Relaxed structures from a DFT study of interstitial B in a stack of amorphous HfO2 and amorphous SiO2 between TiN(001) electrodes with 1.7 more O per nm²

They can include metastable forms and reference structures, such as a clean host or a free molecule. Learned potentials proposed many of the starting structures, and made any amorphous part.

A periodic cell (BHf35N65O122Si24Ti65), relaxed in r2SCAN:
312
Lattice="10.79 0 0 0 10.79 0 -0.2897 2.055 31.5144" pbc="T T T"
N 10.572 1.103 0
N 1.438 3.562 -0.003
N 0.581 7.691 0.011
N 8.874 9.377 0.037
N 2.257 10.191 0.039
N 6.398 0.261 0.051
N 3.951 1.916 0.059
N 8.068 2.715 0.111
N 5.555 4.387 0.058
N 9.709 5.242 0.086
Ti 1.017 5.657 0.145
N 7.196 6.845 0.076
N 4.698 8.515 0.066
Ti 4.326 10.597 0.089
Ti 5.974 2.296 0.18
Ti 3.496 3.985 0.159
Ti 5.131 6.462 0.16
Ti 2.658 8.108 0.153
Ti 6.424 0.23 2.143
N 8.487 0.657 2.103
Ti 10.564 1.064 2.081
N 1.828 1.482 2.086
Ti 3.881 1.876 2.144
N 5.991 2.306 2.149
Ti 8.117 2.718 2.13
N 10.144 3.142 2.095
Ti 1.385 3.51 2.133
N 3.491 3.969 2.138
N 7.646 4.792 2.125
Ti 9.68 5.216 2.126
N 0.991 5.632 2.116
Ti 3.071 6.046 2.137
N 5.156 6.465 2.138
Ti 7.259 6.883 2.129
N 9.297 7.297 2.093
Ti 0.535 7.738 2.144
N 2.649 8.13 2.124
N 6.823 8.953 2.101
Ti 8.889 9.377 2.118
N 0.167 9.793 2.076
Ti 2.222 10.234 2.115
N 4.325 10.613 2.127
Ti 5.607 4.389 2.185
Ti 4.757 8.559 2.162
N 10.554 1.069 4.238
N 1.409 3.551 4.238
N 9.72 5.216 4.228
Ti 1.008 5.632 4.218
Ti 5.149 6.467 4.247
N 0.586 7.717 4.229
Ti 2.659 8.121 4.229
N 4.744 8.541 4.247
Ti 6.824 8.963 4.241
N 8.896 9.369 4.22
Ti 4.322 10.616 4.246
N 6.411 11.017 4.247
Ti 8.479 0.654 4.293
Ti 1.837 1.485 4.285
N 3.901 1.896 4.272
Ti 5.988 2.291 4.25
N 8.066 2.722 4.261
Ti 10.133 3.133 4.29
Ti 3.48 3.973 4.253
N 5.577 4.385 4.285
Ti 7.658 4.794 4.308
N 3.077 6.048 4.268
N 7.235 6.876 4.255
Ti 9.304 7.292 4.266
Ti 0.178 9.797 4.259
N 2.243 10.205 4.266
N 3.484 3.98 6.348
Ti 5.558 4.391 6.342
Ti 9.722 5.228 6.319
N 5.162 6.461 6.349
Ti 0.601 7.732 6.321
N 2.672 8.125 6.346
Ti 4.742 8.518 6.324
Ti 8.926 9.357 6.319
N 8.482 0.643 6.364
Ti 10.562 1.043 6.376
N 1.827 1.483 6.372
Ti 3.892 1.913 6.433
N 5.978 2.301 6.351
Ti 8.054 2.717 6.395
N 10.134 3.136 6.385
Ti 1.413 3.561 6.352
N 7.652 4.795 6.366
N 1.005 5.641 6.354
Ti 3.103 6.052 6.418
Ti 7.216 6.872 6.399
N 9.313 7.288 6.375
N 6.829 8.95 6.372
N 0.18 9.781 6.37
Ti 2.235 10.194 6.417
N 4.327 10.606 6.37
Ti 6.412 11.012 6.357
Ti 8.47 0.592 8.41
Ti 1.774 1.505 8.421
Ti 6.003 2.156 8.362
Ti 10.156 3.164 8.425
Ti 3.35 3.97 8.392
Ti 7.809 4.798 8.351
N 9.731 5.213 8.448
Ti 0.916 5.666 8.435
Ti 5.165 6.6 8.405
Ti 9.359 7.304 8.442
N 0.596 7.716 8.445
Ti 2.669 8.134 8.423
N 4.775 8.557 8.43
N 8.919 9.347 8.415
Ti 0.152 9.721 8.449
Ti 4.374 10.529 8.379
N 1.368 3.584 8.483
N 3.093 6.05 8.549
Ti 6.852 9.039 8.457
N 6.399 11.005 8.515
N 10.549 1.055 8.604
N 3.893 1.892 8.552
N 5.549 4.39 8.639
N 7.25 6.869 8.554
N 8.039 2.708 8.651
N 2.283 10.201 8.752
B 6.081 4.074 9.918
O 5.834 2.806 10.501
O 7.234 4.662 10.473
O 2.906 8.037 10.48
O 0.2 9.817 10.505
O 8.544 11.389 10.471
O 1.682 1.882 10.61
O 3.113 3.987 10.624
O 1.012 5.793 10.614
O 5.185 6.454 10.575
O 9.201 6.997 10.59
O 7.141 8.935 10.639
Hf 3.764 2.03 10.663
O 10.067 3.024 10.71
Hf 3.248 6.086 10.679
Hf 7.151 6.939 10.705
Hf 10.645 0.933 11.043
Hf 7.976 2.553 11.037
Hf 2.165 9.739 11.039
O 3.961 10.817 11.271
Hf 1.027 3.922 11.418
Hf 10.473 7.031 12.055
Hf 7.925 10.147 12.061
O 6.819 1.179 12.398
O 1.37 8.135 12.445
O 1.286 11.066 12.505
O 9.362 1.237 12.619
O 4.038 2.184 12.696
O 10.519 5.015 12.68
O 2.636 5.489 12.68
O 9.397 8.853 12.739
O 7.987 3.52 12.842
O 7.162 6.702 12.841
O 6.14 9.547 12.968
O 5.132 4.528 13.074
Hf 4.905 11.188 13.207
O 1.51 3.045 13.353
Hf 6.849 4.886 13.798
O 4.17 7.742 13.812
Hf 3.448 3.868 13.86
Hf 2.341 7.153 13.879
Hf 8.018 1.811 14.121
O 10.315 6.978 14.206
Hf 6.115 7.934 14.183
Hf 1.796 1.074 14.297
O 3.326 10.39 14.265
O 8.254 10.479 14.386
Hf 10.516 4.859 14.69
Hf 9.806 9.019 14.754
O 5.987 11.679 14.906
O 3.528 2.068 15.04
O 0.162 10.784 15.005
O 9.637 2.984 15.06
O 1.653 5.56 15.091
O 6.746 3.278 15.17
O 6.034 6.189 15.213
O 1.672 8.426 15.367
O 8.493 5.233 15.527
O 7.965 8.202 15.492
O 4.172 4.283 15.746
O 5.481 9.136 15.769
Hf 3.491 9.259 16.093
O 1.252 2.073 16.21
Hf 5.083 2.317 16.244
Hf 7.116 10.342 16.244
O 8.158 1.503 16.25
O 3.429 7.079 16.459
Hf 10.222 1.186 16.557
O 10.278 7.986 16.704
Hf 8.149 3.533 16.824
O 10.628 5.445 16.82
Hf 4.95 5.758 16.832
Hf 1.345 6.883 16.826
Hf 8.597 6.774 16.937
O 9.144 10.186 16.973
O 3.08 10.924 16.95
O 6.157 3.968 17.5
O 6.031 11.607 17.493
O 9.855 2.85 17.735
O 6.67 6.822 17.678
Hf 2.203 1.641 17.98
O 4.065 2.601 18.087
O 6.958 9.387 18.148
O 0.475 11.138 18.123
O 1.447 8.533 18.189
O 8.598 5.013 18.3
Hf 10.279 9.293 18.412
O 4.102 9.034 18.502
Hf 0.024 4.366 18.628
O 1.571 5.844 18.628
O 4.42 6.266 18.73
O 9.102 7.508 18.992
Hf 5.7 7.982 19.049
O 7.484 2.202 19.084
O 1.466 3.179 19.068
Hf 5.761 3.146 19.305
Hf 7.002 11.049 19.302
Hf 2.506 9.244 19.719
O 8.972 10.397 19.924
O 2.713 11.386 19.867
Hf 2.912 5.793 20.108
Hf 8.369 5.982 20.146
O 5.313 12.071 20.13
O 0.431 9.379 20.385
O 6.996 4.356 20.567
O 4.537 4.541 20.619
O 10.114 4.829 20.57
O 6.264 6.714 20.619
O 6.276 9.437 20.589
O 3.058 7.647 20.69
Si 3.909 11.756 20.895
Si 9.983 10.096 21.191
Si 5.843 5.274 21.291
O 1.684 5.195 21.565
O 4.119 10.3 21.616
O 3.742 2.187 21.937
O 10.519 11.396 21.948
Si 0.266 4.588 21.973
Si 5.667 9.854 22.028
O 8.363 6.275 22.063
O 0.383 3.021 22.311
O 9.278 9.108 22.267
O 6.508 11.163 22.507
O 5.716 5.212 22.879
Si 0.432 1.587 23.017
O 5.622 8.757 23.196
O 10.333 5.23 23.267
O 1.966 11.911 23.303
Si 3.353 1.912 23.522
O 6.556 2.818 23.516
Si 8.891 5.934 23.541
O 0.632 8.494 23.598
Si 9.808 8.691 23.76
Si 6.217 12.061 23.855
O 3.183 9.215 24.005
Si 6.385 4.334 24.092
O 4.611 11.871 24.129
O 9.101 7.346 24.29
O 7.842 4.994 24.353
O 3.166 3.198 24.471
Si 4.609 8.578 24.452
O 10.509 12.256 24.456
Si 1.755 8.907 24.7
O 4.322 7.018 24.767
O 9.543 9.863 24.828
O 7.088 11.488 25.044
O 5.385 4.281 25.362
O 1.25 10.24 25.439
Si -0.211 10.952 25.451
O 1.957 7.68 25.741
Si 3.838 3.931 25.779
O 5.141 9.204 25.845
Si 3.289 6.804 26.029
O 2.955 5.253 26.057
Si 7.178 11.579 26.675
O 10.267 11.36 26.943
O 7.898 2.203 26.958
O 7.885 10.2 27.142
O 3.765 3.144 27.168
O 5.645 11.733 27.191
O 4.01 7.382 27.367
Si 4.931 8.731 27.416
O 8.222 4.8 27.595
O 8.685 7.488 27.613
O 1.719 12.442 27.637
O 10.2 3.013 27.837
Si 8.597 3.258 27.988
Si 0.141 12.369 28.038
O 6.331 8.459 28.127
Si 7.922 8.874 28.112
O 4.177 9.896 28.27
Si 2.841 2.549 28.384
Si 8.547 6.113 28.534
Si 5.018 11.273 28.614
O 3.947 12.389 29.207
O 2.101 3.51 29.418
O 9.809 5.628 29.447
O 8.102 2.893 29.475
O 8.677 9.274 29.475
O -0.068 11.786 29.5
O 7.346 6.491 29.56
O 6.25 11.035 29.582
Ti 8.163 2.738 31.301
Ti 1.627 3.551 31.301
Ti 9.901 5.241 31.276
Ti 8.966 9.331 31.295
Ti -0.117 11.818 31.348
Ti 7.308 6.818 31.371
N 2.788 8.099 31.5
Ti 6.517 11.034 31.451

A periodic cell (BHf35N65O122Si24Ti65), relaxed in r2SCAN:
312
Lattice="10.79 0 0 0 10.79 0 -0.2897 2.055 31.5144" pbc="T T T"
N 10.564 1.107 0.006
N 1.43 3.565 0.003
N 0.57 7.698 0.018
N 8.865 9.384 0.045
N 2.247 10.197 0.044
N 6.388 0.266 0.06
N 3.938 1.92 0.068
N 8.058 2.717 0.117
N 5.543 4.391 0.057
N 9.701 5.249 0.09
N 7.187 6.851 0.082
N 4.689 8.521 0.071
Ti 4.316 10.601 0.098
Ti 5.965 2.301 0.188
Ti 3.488 3.99 0.164
Ti 1.007 5.662 0.15
Ti 5.12 6.469 0.163
Ti 2.648 8.115 0.159
N 8.477 0.661 2.113
Ti 10.553 1.069 2.089
N 1.818 1.486 2.095
Ti 8.106 2.721 2.135
N 10.133 3.147 2.099
Ti 1.375 3.513 2.138
N 3.48 3.975 2.14
N 7.635 4.797 2.123
Ti 9.67 5.221 2.132
N 0.981 5.638 2.12
Ti 3.059 6.054 2.141
N 5.145 6.471 2.141
Ti 7.248 6.891 2.134
N 9.287 7.304 2.101
Ti 0.526 7.745 2.147
N 2.638 8.137 2.132
N 6.813 8.959 2.109
Ti 8.88 9.384 2.125
N 0.157 9.798 2.084
Ti 2.211 10.239 2.123
N 4.315 10.618 2.137
Ti 6.414 0.235 2.154
Ti 3.869 1.878 2.151
N 5.98 2.311 2.156
Ti 5.597 4.394 2.189
Ti 4.744 8.566 2.167
N 10.543 1.073 4.248
Ti 5.976 2.297 4.25
N 1.398 3.555 4.241
N 9.708 5.221 4.229
Ti 0.997 5.64 4.22
Ti 5.136 6.471 4.247
N 0.576 7.724 4.237
Ti 2.651 8.13 4.236
Ti 6.813 8.971 4.247
N 8.884 9.376 4.23
Ti 8.466 0.658 4.307
Ti 1.827 1.488 4.295
N 3.889 1.901 4.283
N 8.054 2.725 4.266
Ti 10.121 3.134 4.291
Ti 3.47 3.976 4.254
N 5.564 4.39 4.281
Ti 7.646 4.798 4.301
N 3.066 6.054 4.268
N 7.225 6.882 4.256
Ti 9.293 7.3 4.275
N 4.734 8.548 4.256
Ti 0.167 9.803 4.268
N 2.233 10.211 4.28
Ti 4.311 10.622 4.256
N 6.398 11.024 4.262
N 3.469 3.982 6.343
Ti 5.553 4.391 6.35
Ti 9.713 5.231 6.315
N 5.151 6.467 6.331
Ti 0.591 7.742 6.337
Ti 4.736 8.528 6.341
Ti 8.911 9.365 6.333
N 8.465 0.649 6.381
Ti 10.545 1.046 6.386
N 1.812 1.486 6.388
Ti 3.879 1.916 6.449
N 5.965 2.309 6.372
Ti 8.04 2.724 6.402
N 10.12 3.138 6.389
Ti 1.395 3.56 6.354
N 7.642 4.8 6.356
N 0.99 5.646 6.352
Ti 3.081 6.058 6.414
Ti 7.212 6.878 6.396
N 9.305 7.295 6.375
N 2.663 8.133 6.357
N 6.817 8.958 6.384
N 0.168 9.788 6.387
Ti 2.226 10.2 6.44
N 4.315 10.615 6.39
Ti 6.394 11.024 6.377
Ti 7.783 4.78 8.35
Ti 5.154 6.545 8.346
Ti 8.439 0.595 8.429
Ti 1.763 1.525 8.445
Ti 5.961 2.234 8.399
Ti 10.137 3.169 8.432
Ti 3.339 3.978 8.381
N 9.715 5.215 8.442
Ti 0.904 5.67 8.425
Ti 9.343 7.303 8.431
Ti 2.684 8.134 8.43
N 4.776 8.544 8.447
N 8.901 9.351 8.431
Ti 4.376 10.538 8.407
N 1.348 3.591 8.473
N 5.576 4.4 8.546
N 3.077 6.056 8.538
N 7.229 6.871 8.549
N 0.591 7.72 8.465
Ti 6.829 9.04 8.472
Ti 0.135 9.721 8.472
N 6.377 11.03 8.539
N 10.534 1.06 8.615
N 3.871 1.904 8.575
N 8.018 2.709 8.649
N 2.277 10.197 8.778
B 5.904 4.453 10.033
O 7.341 4.697 10.41
O 5.259 5.772 10.546
O 3.088 8.052 10.544
O 0.186 9.821 10.519
O 8.507 11.416 10.484
O 1.642 1.921 10.626
O 5.714 3.049 10.575
O 3.039 3.997 10.606
O 1.018 5.803 10.602
O 9.17 6.997 10.591
Hf 3.764 2.091 10.697
O 10.023 3.031 10.72
Hf 3.182 6.073 10.667
Hf 7.186 6.902 10.693
O 7.107 8.901 10.661
Hf 10.611 0.94 11.048
Hf 7.867 2.622 10.969
Hf 2.186 9.749 11.014
O 3.967 10.852 11.255
Hf 0.98 3.923 11.418
Hf 10.463 7.07 12.065
Hf 7.9 10.157 12.066
O 6.766 1.202 12.368
O 1.376 8.15 12.379
O 1.307 11.08 12.486
O 9.362 1.161 12.657
O 10.462 5.049 12.653
O 2.636 5.504 12.657
O 3.806 2.151 12.767
O 7.955 3.51 12.826
O 7.082 6.679 12.813
O 9.356 8.815 12.753
O 6.108 9.556 12.971
O 5.087 4.452 13.21
Hf 4.887 11.21 13.203
O 1.365 3.151 13.46
Hf 6.839 4.867 13.823
Hf 2.315 7.174 13.844
O 4.161 7.732 13.836
Hf 3.362 3.929 13.988
Hf 8.016 1.796 14.102
O 10.471 6.993 14.197
Hf 6.111 7.934 14.183
Hf 1.817 1.08 14.275
O 3.337 10.398 14.285
O 8.221 10.456 14.376
Hf 10.623 4.741 14.641
Hf 9.818 9.008 14.771
O 5.977 11.691 14.9
O 9.644 2.942 15.044
O 0.192 10.763 14.978
O 3.506 2.102 15.117
O 1.775 5.501 15.05
O 6.769 3.272 15.194
O 6.062 6.193 15.236
O 1.712 8.404 15.378
O 8.544 5.21 15.494
O 7.987 8.159 15.464
O 4.18 4.29 15.84
O 5.503 9.128 15.778
Hf 3.512 9.238 16.108
O 8.173 1.477 16.249
O 1.254 2.058 16.207
Hf 7.124 10.344 16.246
Hf 5.101 2.327 16.266
Hf 10.24 1.155 16.539
O 3.463 7.075 16.508
O 10.306 7.922 16.694
Hf 8.183 3.52 16.811
O -0.066 5.349 16.755
Hf 1.387 6.839 16.812
Hf 4.99 5.77 16.872
Hf 8.613 6.743 16.903
O 9.189 10.123 16.895
O 3.089 10.887 16.983
O 6.197 3.962 17.523
O 6.05 11.608 17.499
O 9.871 2.815 17.727
O 6.716 6.821 17.701
Hf 2.221 1.623 17.972
O 4.085 2.587 18.113
O 6.998 9.394 18.148
O 0.485 11.11 18.107
O 1.466 8.502 18.175
O 8.654 5.007 18.273
Hf 10.299 9.256 18.391
O 4.139 9.024 18.519
Hf 0.054 4.336 18.605
O 1.597 5.823 18.626
O 4.463 6.276 18.764
O 9.128 7.5 18.983
O 7.506 2.194 19.11
O 1.478 3.145 19.073
Hf 5.744 7.988 19.067
Hf 5.781 3.139 19.321
Hf 7.021 11.05 19.313
Hf 2.519 9.233 19.702
O 8.995 10.391 19.904
O 2.727 11.37 19.869
Hf 2.934 5.792 20.115
Hf 8.404 5.972 20.132
O 5.331 12.061 20.139
O 0.443 9.355 20.364
O 7.022 4.362 20.56
O 4.564 4.543 20.632
O 10.145 4.819 20.552
O 6.299 6.722 20.634
O 6.306 9.438 20.601
O 3.05 7.645 20.696
Si 3.921 11.746 20.895
Si 10.005 10.084 21.171
Si 5.874 5.28 21.294
O 1.71 5.178 21.567
O 4.142 10.296 21.623
O 3.752 2.182 21.931
O 10.562 11.375 21.928
Si 0.288 4.574 21.961
O 8.4 6.263 22.05
Si 5.689 9.857 22.037
O 0.392 3.006 22.296
O 9.293 9.108 22.254
O 6.533 11.165 22.513
O 5.748 5.216 22.882
Si 0.449 1.575 23.006
O 5.643 8.763 23.207
O 10.36 5.217 23.259
O 1.983 11.912 23.314
Si 3.37 1.914 23.518
O 6.577 2.819 23.519
Si 8.921 5.924 23.531
O 0.649 8.504 23.585
Si 9.823 8.69 23.747
Si 6.235 12.063 23.858
O 3.197 9.223 24.01
Si 6.41 4.335 24.095
O 4.629 11.874 24.126
O 9.128 7.339 24.276
O 7.87 4.99 24.351
O 10.511 12.243 24.438
O 3.189 3.205 24.462
Si 4.623 8.585 24.457
Si 1.766 8.91 24.696
O 4.338 7.024 24.77
O 9.55 9.854 24.822
O 7.099 11.489 25.051
O 5.406 4.282 25.365
O 1.254 10.237 25.442
Si -0.207 10.948 25.444
O 1.965 7.677 25.731
Si 3.856 3.933 25.776
O 5.15 9.21 25.852
Si 3.299 6.808 26.026
O 2.974 5.254 26.055
Si 7.18 11.581 26.681
O 10.267 11.367 26.934
O 7.894 2.208 26.966
O 3.767 3.141 27.163
O 7.888 10.203 27.151
O 5.647 11.733 27.195
O 4.011 7.388 27.368
Si 4.931 8.737 27.422
O 8.218 4.804 27.602
O 8.682 7.491 27.621
O 1.716 12.446 27.64
O 10.196 3.015 27.841
Si 8.594 3.263 27.994
Si 0.136 12.37 28.037
O 6.329 8.466 28.137
Si 7.92 8.877 28.119
O 4.175 9.9 28.276
Si 2.841 2.554 28.381
Si 8.542 6.117 28.542
Si 5.016 11.277 28.619
O 3.944 12.395 29.209
O 2.102 3.517 29.416
O 8.098 2.898 29.481
O 9.802 5.63 29.456
O 8.674 9.279 29.483
O -0.076 11.789 29.501
O 7.34 6.494 29.566
O 6.246 11.043 29.591
Ti 8.153 2.743 31.304
Ti 1.62 3.557 31.296
Ti 9.891 5.245 31.285
Ti 8.959 9.335 31.301
Ti 7.296 6.823 31.378
Ti -0.127 11.826 31.35
N 2.777 8.105 31.505
Ti 6.508 11.04 31.459

A periodic cell (BHf35N65O122Si24Ti65), relaxed in r2SCAN:
312
Lattice="10.79 0 0 0 10.79 0 -0.2897 2.055 31.5144" pbc="T T T"
N 6.359 0.289 0.043
N 3.906 1.941 0.049
N 5.515 4.415 0.028
N 0.539 7.72 0.009
N 8.836 9.406 0.036
N 2.221 10.222 0.031
N 8.036 2.742 0.106
Ti 3.458 4.013 0.147
N 9.673 5.271 0.096
Ti 0.981 5.691 0.145
Ti 5.09 6.492 0.148
N 7.165 6.874 0.072
Ti 2.62 8.14 0.145
N 4.662 8.549 0.057
Ti 4.287 10.625 0.083
Ti 5.935 2.326 0.17
Ti 6.388 0.259 2.144
N 8.45 0.685 2.101
Ti 10.523 1.097 2.069
N 1.786 1.514 2.083
Ti 3.839 1.909 2.134
N 5.952 2.338 2.13
Ti 8.081 2.752 2.121
N 10.101 3.173 2.097
Ti 1.339 3.536 2.139
N 3.45 4 2.123
N 7.605 4.824 2.115
Ti 9.643 5.247 2.131
N 0.952 5.661 2.116
Ti 3.028 6.074 2.125
N 5.115 6.495 2.122
Ti 7.219 6.918 2.122
N 9.26 7.33 2.1
Ti 0.498 7.766 2.14
N 2.607 8.16 2.116
N 6.785 8.981 2.095
Ti 8.855 9.407 2.106
N 0.127 9.827 2.073
Ti 2.179 10.268 2.114
N 4.287 10.645 2.118
Ti 5.571 4.423 2.164
Ti 4.713 8.586 2.155
N 10.515 1.103 4.236
Ti 5.947 2.324 4.214
N 1.368 3.584 4.237
Ti 3.442 4.004 4.227
N 5.526 4.415 4.232
Ti 0.971 5.67 4.223
Ti 5.099 6.496 4.207
N 7.189 6.906 4.247
N 0.544 7.751 4.228
Ti 2.615 8.156 4.225
N 4.704 8.573 4.24
Ti 6.787 8.995 4.236
N 8.852 9.407 4.211
Ti 0.132 9.83 4.25
Ti 4.279 10.653 4.236
N 6.366 11.053 4.241
Ti 8.44 0.685 4.297
Ti 1.794 1.515 4.288
N 3.858 1.925 4.262
N 8.021 2.75 4.256
Ti 10.086 3.158 4.306
Ti 7.6 4.823 4.296
N 9.668 5.247 4.261
N 3.035 6.082 4.254
Ti 9.262 7.331 4.289
N 2.207 10.239 4.262
N 5.932 2.332 6.34
Ti 1.342 3.597 6.348
N 3.43 4.008 6.327
Ti 5.515 4.406 6.299
Ti 9.674 5.24 6.33
N 5.106 6.492 6.321
Ti 0.564 7.751 6.322
N 2.631 8.162 6.336
Ti 4.71 8.575 6.316
Ti 8.872 9.397 6.315
Ti 6.347 11.045 6.34
N 8.437 0.679 6.367
Ti 10.528 1.111 6.385
N 1.787 1.519 6.382
Ti 3.854 1.923 6.421
Ti 8 2.757 6.399
N 10.073 3.172 6.402
N 7.588 4.825 6.351
N 0.95 5.671 6.36
Ti 3.029 6.093 6.405
Ti 7.17 6.899 6.391
N 9.268 7.326 6.361
N 6.79 8.983 6.368
N 0.142 9.825 6.367
Ti 2.215 10.227 6.41
N 4.285 10.641 6.363
Ti 7.418 4.75 8.332
Ti 9.332 7.463 8.343
Ti 8.409 0.603 8.414
Ti 1.762 1.58 8.441
Ti 5.918 2.314 8.423
Ti 10.11 3.1 8.436
Ti 3.442 4.023 8.371
N 5.479 4.412 8.397
Ti 0.987 5.707 8.437
Ti 5.101 6.522 8.387
N 0.56 7.755 8.445
Ti 2.635 8.151 8.412
N 4.748 8.579 8.412
Ti 6.802 9.037 8.438
N 8.877 9.399 8.42
Ti 4.358 10.571 8.384
N 1.327 3.62 8.473
N 3.045 6.085 8.529
Ti 0.134 9.8 8.454
N 6.351 11.046 8.478
N 10.522 1.091 8.604
N 3.849 1.912 8.55
N 7.993 2.742 8.633
N 7.207 6.895 8.563
N 9.656 5.224 8.693
N 2.264 10.236 8.75
B 9.075 5.503 9.951
O 5.85 2.542 10.514
O 7.938 4.855 10.466
O 2.904 8.072 10.466
O 0.18 9.845 10.517
O 8.508 11.452 10.495
O 1.68 1.903 10.627
O 3.119 4.01 10.597
O 1.005 5.791 10.617
O 5.154 6.412 10.581
O 9.242 6.778 10.566
O 7.213 8.912 10.645
Hf 3.871 2.099 10.682
O 10.098 3.022 10.731
Hf 3.194 6.101 10.67
Hf 7.019 6.952 10.727
Hf 7.799 2.611 10.907
Hf 2.186 9.806 10.987
Hf 10.624 0.968 11.077
O 4.002 10.835 11.233
Hf 1.053 3.897 11.413
Hf 7.961 10.149 12.093
Hf 10.544 7.071 12.16
O 1.426 8.145 12.448
O 6.831 1.121 12.467
O 1.336 11.081 12.502
O 9.427 1.054 12.71
O 10.503 5.032 12.675
O 2.665 5.492 12.66
O 3.857 2.125 12.767
O 7.961 3.447 12.804
O 7.154 6.647 12.823
O 9.388 8.737 12.756
O 6.151 9.495 12.953
O 5.136 4.446 13.165
Hf 4.935 11.164 13.183
O 1.405 3.143 13.476
Hf 6.888 4.826 13.811
Hf 2.395 7.144 13.885
O 4.23 7.71 13.866
Hf 3.425 3.896 13.97
Hf 8.055 1.752 14.103
O 10.547 6.965 14.23
Hf 6.185 7.904 14.205
Hf 1.866 1.047 14.292
O 3.384 10.37 14.289
O 8.252 10.392 14.399
Hf -0.086 4.672 14.645
Hf 9.862 8.979 14.806
O 5.99 11.637 14.929
O 9.696 2.9 15.042
O 0.239 10.721 14.998
O 3.535 2.087 15.119
O 1.84 5.464 15.071
O 6.808 3.233 15.184
O 6.115 6.151 15.236
O 1.765 8.38 15.407
O 8.594 5.168 15.493
O 8.039 8.103 15.477
O 4.251 4.257 15.817
O 5.558 9.086 15.8
Hf 3.565 9.213 16.117
O 1.286 2.031 16.215
O 8.212 1.446 16.251
Hf 5.137 2.291 16.268
Hf 7.156 10.321 16.272
Hf 10.276 1.121 16.548
O 3.512 7.038 16.507
O 10.35 7.887 16.703
Hf 8.229 3.497 16.79
O -0.02 5.31 16.758
Hf 1.433 6.803 16.823
Hf 5.041 5.732 16.87
Hf 8.66 6.699 16.909
O 9.228 10.082 16.897
O 3.14 10.873 16.974
O 6.248 3.915 17.525
O 6.098 11.592 17.53
O 9.901 2.781 17.731
O 6.758 6.783 17.71
Hf 2.26 1.594 17.976
O 4.116 2.564 18.112
O 0.522 11.073 18.112
O 1.498 8.459 18.199
O 7.03 9.362 18.165
O 8.692 4.969 18.274
Hf 10.335 9.222 18.404
O 4.163 8.995 18.519
Hf 0.088 4.301 18.61
O 1.634 5.785 18.634
O 4.497 6.236 18.763
O 9.169 7.465 18.987
O 1.51 3.11 19.084
Hf 5.769 7.954 19.067
O 7.545 2.147 19.178
Hf 5.824 3.099 19.327
Hf 7.046 11.013 19.344
Hf 2.551 9.196 19.72
O 9.025 10.348 19.909
O 2.744 11.336 19.866
Hf 2.97 5.752 20.121
Hf 8.434 5.941 20.132
O 5.341 12.031 20.148
O 0.475 9.324 20.383
O 7.053 4.337 20.565
O 4.597 4.505 20.635
O 10.174 4.792 20.556
O 6.327 6.695 20.633
O 6.314 9.403 20.615
O 3.099 7.606 20.704
Si 3.93 11.721 20.897
Si 10.03 10.053 21.18
Si 5.902 5.254 21.293
O 1.738 5.153 21.574
O 4.145 10.269 21.628
O 3.743 2.157 21.93
O 10.574 11.354 21.929
Si 0.313 4.552 21.966
O 8.427 6.24 22.049
Si 5.692 9.832 22.044
O 0.416 2.984 22.302
O 9.307 9.085 22.263
O 6.535 11.144 22.512
O 5.766 5.21 22.882
Si 0.456 1.552 23.011
O 5.645 8.748 23.222
O 10.381 5.194 23.264
O 1.986 11.888 23.333
Si 3.371 1.898 23.519
O 6.576 2.806 23.507
Si 8.94 5.899 23.532
O 0.655 8.489 23.6
Si 9.828 8.667 23.759
Si 6.236 12.052 23.851
O 3.196 9.215 24.024
Si 6.42 4.321 24.092
O 4.631 11.862 24.125
O 7.886 4.963 24.348
O 9.138 7.312 24.283
O 10.504 12.221 24.436
O 3.194 3.197 24.453
Si 4.621 8.576 24.469
Si 1.766 8.902 24.712
O 4.339 7.016 24.783
O 9.547 9.831 24.833
O 7.098 11.486 25.048
O 5.411 4.27 25.36
Si -0.217 10.934 25.45
O 1.246 10.225 25.46
O 1.965 7.67 25.748
Si 3.859 3.926 25.767
O 5.145 9.206 25.863
Si 3.3 6.799 26.037
O 2.975 5.246 26.053
Si 7.161 11.588 26.678
O 10.248 11.368 26.933
O 7.868 2.219 26.961
O 3.76 3.134 27.154
O 7.871 10.213 27.15
O 5.624 11.735 27.183
O 4.009 7.381 27.38
Si 4.919 8.737 27.431
O 8.202 4.819 27.59
O 8.665 7.505 27.61
O 1.694 12.456 27.629
O 10.175 3.025 27.825
Si 8.574 3.276 27.982
Si 0.115 12.381 28.029
Si 7.906 8.889 28.115
O 6.316 8.48 28.152
O 4.156 9.903 28.276
Si 2.822 2.562 28.368
Si 8.524 6.131 28.53
Si 4.994 11.285 28.61
O 3.92 12.401 29.201
O 2.08 3.53 29.397
O 9.786 5.653 29.446
O 8.077 2.919 29.471
O 8.665 9.291 29.475
O -0.098 11.811 29.496
O 7.324 6.509 29.554
O 6.228 11.06 29.579
Ti 8.124 2.77 31.294
Ti 1.599 3.58 31.276
Ti 9.868 5.268 31.273
Ti 8.933 9.358 31.29
Ti -0.151 11.846 31.349
Ti 7.264 6.845 31.364
Ti 6.48 11.066 31.447
N 10.247 3.194 31.511
N 1.11 5.645 31.509
N 2.744 8.133 31.49
